crystal; symmetry; method; shear modulus [GPa]; Young's modulus E [GPa]
Mn2Co4AlSn; R-3m; DFT-r2SCAN; 103; 259
Chevrel-phase YbMo6S8; -; DFT-r2SCAN; 32; 84